Simulation summary

| crystal | functional | remark | result |
|---|---|---|---|
| oxygen-transfer redox reaction Pt(CH3)2(CO)(g) + N2O(g) → PtO(CH3)2(CO)(g) + N2(g) | ωB97M-V//ωB97X-D3(BJ) | this method missed its lab check on activation energies; a lower saddle may exist; a far lower saddle may exist | Δ‡H at 298 K (singlet PES, referenced to separated reactants) 136.2 kJ mol⁻¹ |
| gas-phase oxidative addition Ir(MeCp) + H2S → IrH(MeCp)(SH) | PW6B95-D3(BJ)//ωB97X-D3(BJ) | the same calculation in ωB97M-V missed its lab check on activation energies; strong spin-orbit coupling is left out | enthalpy of activation at 298 K (triplet pathway, from separated reactants) -141.2 kJ mol⁻¹ |
| protonolysis reaction MoO2(OH)Cl(g) + H2O(g) → MoO2(OH)2(g) + HCl(g) | CCSD(T)//ωB97X-D3(BJ) | the same calculation in ωB97M-V missed its lab check on activation energies; its basis overbinds saddles with such heavy atoms, so the barrier is probably too low | Δ‡H at 298 K (singlet PES, referenced to separated reactants) 43.5 kJ mol⁻¹ |
| the gas-phase protolysis SiH3N(CH3)2 + HBr → SiH2BrN(CH3)2 + H2 | r²SCAN-D4//ωB97X-D3(BJ) | the same calculation in ωB97M-V missed its lab check on activation energies | Δ‡H at 298 K (singlet PES, referenced to separated reactants) 82.0 kJ mol⁻¹ |
| protonolysis reaction NbCl5(g) + CH3CH2OH(g) → Nb(CH3CH2O)Cl4(g) + HCl(g) | ωB97M-V//ωB97X-D3(BJ) | this method missed its lab check on activation energies | Δ‡H at 298 K (singlet PES, referenced to separated reactants) -11.6 kJ mol⁻¹ |
| protonolysis reaction WCl6(g) + H2O2(g) → W(OOH)Cl5(g) + HCl(g) | PW6B95-D3(BJ)//ωB97X-D3(BJ) (ωB97X-V for some structures) | the same calculation in ωB97M-V missed its lab check on activation energies | Δ‡H at 298 K (singlet PES, referenced to separated reactants) 79.9 kJ mol⁻¹ |
| protonolysis reaction GaH2(C2H5)(g) + H2(g) → GaH3(g) + C2H6(g) | r²SCAN-D4//ωB97X-D3(BJ) | the same calculation in ωB97M-V missed its lab check on activation energies | Δ‡H at 298 K (singlet PES, referenced to separated reactants) 103.7 kJ mol⁻¹ |
| protonolysis reaction SiF4(g) + HN(CH3)2(g) → SiF3N(CH3)2(g) + HF(g) | CCSD(T)//ωB97X-D3(BJ) | the same calculation in ωB97M-V missed its lab check on activation energies | Δ‡H at 298 K (singlet PES, referenced to separated reactants) 94.5 kJ mol⁻¹ |
| bimolecular oxidative-addition reaction between IrCl3(g) and N2H4(g) producing Ir(NH2)2Cl3(g) | CCSD(T)//ωB97X-D3(BJ) | the same calculation in ωB97M-V missed its lab check on activation energies; strong spin-orbit coupling is left out; its basis overbinds saddles with such heavy atoms, so the barrier is probably too low | enthalpy of activation at 298 K (triplet pathway, from separated reactants) -46.8 kJ mol⁻¹ |
| the gas-phase protolysis NbCp(CO)4 + HCl → NbCl(CO)4 + CpH | ωB97M-V//ωB97X-D3(BJ) | this method missed its lab check on activation energies; a lower saddle may exist | Δ‡H at 298 K (singlet PES, referenced to separated reactants) 145.5 kJ mol⁻¹ |
| gas-phase ligand exchange CpMo(CO)2(allyl) + SiH(CH3)3 → CpMo(CO)2H + Si(CH2CHCH2)(CH3)3 | PW6B95-D3(BJ)//ωB97X-D3(BJ) | not checked against measurements | Δ‡H at 298 K (singlet PES, referenced to separated reactants) 165.6 kJ mol⁻¹ |
| protonolysis reaction Ti(CH3)Cl3(g) + N2H4(g) → Ti(NH2NH)(CH3)Cl2(g) + HCl(g) | CCSD(T)//ωB97X-D3(BJ) | the same calculation in ωB97M-V missed its lab check on activation energies; the saddle lies below the separated products; its basis overbinds saddles with such heavy atoms, so the barrier is probably too low | Δ‡H at 298 K (singlet PES, referenced to separated reactants) 5.7 kJ mol⁻¹ |
| gas-phase protolysis Pt(CH3)3Cp + CH3CH2OH → Pt(CH3CH2O)(CH3)2Cp + CH4 | PW6B95-D3(BJ)//ωB97X-D3(BJ) | the same calculation in ωB97M-V missed its lab check on activation energies | Δ‡H at 298 K (singlet PES, referenced to separated reactants) 183.3 kJ mol⁻¹ |
| exchange reaction RuOF4(g) + Al(C2H5)3(g) → RuO(C2H5)F3(g) + Al(C2H5)2F(g) | r²SCAN-D4//ωB97X-D3(BJ) (ωB97X-V for some structures) | not checked against measurements | Δ‡H at 298 K (singlet PES, referenced to separated reactants) -80.1 kJ mol⁻¹ |